Simulation summary

SnMoSSe3 (Cm), isolated sheet, 2-layer-thick film
functional: PBE+D3(BJ)
mean distance to the nearest neighbour: 2.525 Å
height between the outermost atoms: 9.411 Å
mean spacing of the layers: 6.012 Å

(1 1 1) aluminum surface, 4.7 Å thick
functional: PBE
mean distance to the nearest neighbour: 2.853 Å
distance between the film's outermost nuclei: 2.395 Å
shortest distance between two atoms: 2.853 Å

(1 0 0) B19 MoIr surface, 6.7 Å thick
functional: PBE
mean distance to the nearest neighbour: 2.661 Å
distance between the film's outermost nuclei: 4.336 Å
shortest distance between two atoms: 2.653 Å

(1 0 0) AgCuAl surface (I4mm), 11.0 Å thick
functional: PBE
mean distance to the nearest neighbour: 2.595 Å
distance between the film's outermost nuclei: 9.555 Å
shortest distance between two atoms: 2.465 Å

(11-20) BAlNP surface (R3m), 7.9 Å thick
functional: PBEsol
mean distance to the nearest neighbour: 1.708 Å
distance between the film's outermost nuclei: 6.819 Å
shortest distance between two atoms: 1.423 Å

Nb (Im-3m), (111) surface, 7.6 Å film
functional: PBEsol
mean distance to the nearest neighbour: 2.669 Å
distance between the film's outermost nuclei: 5.990 Å
shortest distance between two atoms: 2.581 Å

(1 0 0) SrGa4 surface (I4/mmm), 6.6 Å thick
functional: PBEsol
mean distance to the nearest neighbour: 2.773 Å
distance between the film's outermost nuclei: 4.736 Å
shortest distance between two atoms: 2.607 Å

monoclinic indium monoselenide, isolated sheet, 2-layer-thick film
functional: PBE+D3(BJ)
mean distance to the nearest neighbour: 2.684 Å
height between the outermost atoms: 7.912 Å
mean spacing of the layers: 4.611 Å

(1 1 0) TiRuNiAl surface (P4mm), 4.3 Å thick
functional: PBEsol
mean distance to the nearest neighbour: 2.439 Å
distance between the film's outermost nuclei: 2.400 Å
shortest distance between two atoms: 2.434 Å

(11-20) RhCo surface (R-3m), 5.3 Å thick
functional: PBE
mean distance to the nearest neighbour: 2.480 Å
distance between the film's outermost nuclei: 3.906 Å
shortest distance between two atoms: 2.442 Å

CrPI (R3m), isolated sheet, 3-layer-thick film
functional: rev-vdW-DF2
mean distance to the nearest neighbour: 2.502 Å
height between the outermost atoms: 15.38 Å
mean spacing of the layers: 6.151 Å

(10-10) alpha-tantalum hemicarbide surface, 13.4 Å thick
functional: PBEsol
mean distance to the nearest neighbour: 2.151 Å
distance between the film's outermost nuclei: 12.06 Å
shortest distance between two atoms: 2.091 Å

(11-20) TiSiC2 surface (R3m), 9.5 Å thick
functional: PBEsol
mean distance to the nearest neighbour: 1.891 Å
distance between the film's outermost nuclei: 8.198 Å
shortest distance between two atoms: 1.807 Å

(0 1 0) PtNiSi2 surface (Pmc2_1), 11.6 Å thick
functional: PBEsol
mean distance to the nearest neighbour: 2.313 Å
distance between the film's outermost nuclei: 10.25 Å
shortest distance between two atoms: 2.262 Å

(10-10) AlCu surface (R-3m), 5.6 Å thick
functional: PBEsol
mean distance to the nearest neighbour: 2.488 Å
distance between the film's outermost nuclei: 4.754 Å
shortest distance between two atoms: 2.439 Å

ZrTiSi2 (Pmn21), (010) surface, 13.4 Å film
functional: PBEsol
mean distance to the nearest neighbour: 2.501 Å
distance between the film's outermost nuclei: 11.86 Å
shortest distance between two atoms: 2.397 Å

CrTaSe4 (Pmn2_1), isolated sheet, 1 ML
functional: rev-vdW-DF2
mean distance to the nearest neighbour: 2.519 Å
height between the outermost atoms: 3.218 Å
lattice constant a: 3.487 Å
lattice constant b: 5.953 Å

(11-20) MnNbAs2 surface (P-3m1), 3.4 Å thick
functional: PBEsol
mean distance to the nearest neighbour: 2.475 Å
distance between the film's outermost nuclei: 2.495 Å
shortest distance between two atoms: 2.460 Å

(0 1 0) Ca2SnGe surface (Amm2), 7.0 Å thick
functional: r²SCAN
mean distance to the nearest neighbour: 2.884 Å
distance between the film's outermost nuclei: 5.032 Å
shortest distance between two atoms: 2.675 Å

GaTa4Se8 (F-43m), (001) surface, 10.3 Å film
functional: PBEsol
mean distance to the nearest neighbour: 2.484 Å
distance between the film's outermost nuclei: 8.175 Å
shortest distance between two atoms: 2.437 Å

(1 0 0) FeNiB2 surface (Pmn2_1), 4.6 Å thick
functional: PBE
remark: doubtful
mean distance to the nearest neighbour: 1.939 Å
distance between the film's outermost nuclei: 3.151 Å
shortest distance between two atoms: 1.818 Å

(0 1 0) PdNiSi2 surface (Pmc2_1), 5.9 Å thick
functional: PBE
mean distance to the nearest neighbour: 2.354 Å
distance between the film's outermost nuclei: 4.804 Å
shortest distance between two atoms: 2.320 Å

(1 0 0) TiNbO4 surface (Cmmm), 13.2 Å thick
functional: PBEsol
mean distance to the nearest neighbour: 1.908 Å
distance between the film's outermost nuclei: 12.79 Å
shortest distance between two atoms: 1.812 Å

(0 0 1) B20 osmium monosilicide surface, 4.8 Å thick
functional: r²SCAN
mean distance to the nearest neighbour: 2.429 Å
distance between the film's outermost nuclei: 3.362 Å
shortest distance between two atoms: 2.397 Å

(0 1 0) Ta2NbN3 surface (Amm2), 4.4 Å thick
functional: PBEsol
mean distance to the nearest neighbour: 2.102 Å
distance between the film's outermost nuclei: 2.772 Å
shortest distance between two atoms: 2.047 Å

(1 0 0) WMo5 surface (P2/m), 10.9 Å thick
functional: PBEsol
mean distance to the nearest neighbour: 2.578 Å
distance between the film's outermost nuclei: 9.453 Å
shortest distance between two atoms: 2.448 Å

(11-20) CdZnSSe surface (R3m), 4.1 Å thick
functional: PBEsol
mean distance to the nearest neighbour: 2.334 Å
distance between the film's outermost nuclei: 2.452 Å
shortest distance between two atoms: 2.259 Å

(11-20) Ga2AlPAs2 surface (P3m1), 5.9 Å thick
functional: PBEsol
mean distance to the nearest neighbour: 2.392 Å
distance between the film's outermost nuclei: 4.521 Å
shortest distance between two atoms: 2.320 Å

Bi4S3Te3 (C2/m), isolated sheet, 1 ML
functional: PBE+D3(BJ)
mean distance to the nearest neighbour: 2.852 Å
height between the outermost atoms: 7.853 Å
lattice constant a: 4.165 Å
lattice constant b: 7.125 Å

(0 0 1) platinum surface, 4.0 Å thick
functional: PBE
mean distance to the nearest neighbour: 2.740 Å
distance between the film's outermost nuclei: 1.889 Å
shortest distance between two atoms: 2.740 Å

(0 1 0) silver(III) oxide surface (Fdd2), 6.5 Å thick
functional: PBE
mean distance to the nearest neighbour: 1.981 Å
distance between the film's outermost nuclei: 5.207 Å
shortest distance between two atoms: 1.962 Å

(1 0 0) silica surface (P2_1), 4.4 Å thick
functional: PBE
mean distance to the nearest neighbour: 1.648 Å
distance between the film's outermost nuclei: 2.292 Å
shortest distance between two atoms: 1.628 Å